formula  space group  method  remark  B_0 [GPa]
Mg4IrRhGe2  P-6m2, No. 187  MACE-MPA-0 (machine-learned potential)  -  95
CaHfAu2  P4/mmm, No. 123  DFT (PBEsol)  -  89
BeHgPb2As4  I-42m  PET-MAD-S 1.6 (machine-learned potential)  -  54
MoZnB4  Immm, No. 71  PET-OMat-S (machine-learned potential)  -  234
Sc2AgGa  P4/mmm, No. 123  DFT (PBEsol)  -  90
Sr2CaSbBr2Cl  P4/mmm, No. 123  DFT (PBEsol)  -  30
Cu2ZnSnSeS3  Cm, No. 8  DFT (PBEsol)  -  76
LiBTiO4  I-4, No. 82  PET-OMat-S (machine-learned potential)  -  64
CsK2TlCl4  P2/m, No. 10  HISS  -  17
Ta3ZrC4  P-6m2, No. 187  DFT (PBEsol)  -  308
HfCu2Si2  I4/mmm, No. 139  DFT (PBEsol)  -  162
ScMo2Si2  P4/mbm  DFT (PBEsol)  -  185
GaSc2In2N5  C2/m  DFT (PBEsol)  -  197
In2GaAlSb4  R3m, No. 160  PET-OMAD-S+D3(BJ) (machine-learned potential)  -  50
Ca4Ir2PdPtZn2  Cm  PET-OMAD-S (machine-learned potential)  -  88
LaZn3In  I4mm, No. 107  DFT (r2SCAN)  -  71
ordered InSb0.75As0.25  Pm-3m, No. 221  DFT (LDA)  -  63
CaHgO2  R-3m, No. 166  PET-OMAD-S (machine-learned potential)  -  74
WS2O  P6/mmm, No. 191  PET-MAD-S 1.6 (machine-learned potential)  -  107
HfZr2CN2  Immm  PET-OMat-S (machine-learned potential)  -  234
ordered Hf0.5Zr0.5Co2  F-43m, No. 216  MACE-MPA-0 (machine-learned potential)  -  175
Nb2Ta2CN3  Pm  SevenNet-l3i5 (machine-learned potential)  -  330
Ta2Mo2CN  P-3m1, No. 164  PET-MAD-S 1.6 (machine-learned potential)  -  240
Li2Be2PAs  P-6m2, No. 187  PET-OMat-S (machine-learned potential)  -  50
InGa4Sb3P2  Imm2  PET-MAD-S 1.6+D3(BJ) (machine-learned potential)  -  58
HfZrMoCu  F-43m, No. 216  hybrid DFT (HSE06)  -  147
Zr8Pt2AgAu  I4/mmm, No. 139  DFT (PBEsol)  -  136
AcCuSO6  P312, No. 149  DFT (PBEsol)  -  148
Zr2Ta2CoIrSi4  C222, No. 21  DFT (r2SCAN)  doubtful  175
Ga4NP2Sb  P3m1  hybrid DFT (HSE06)  -  83
Ti2In2N  R-3m, No. 166  DFT (PBEsol)  -  113
Sr3Hg2Mg2P4  P-3m1  DFT (PBEsol)  -  54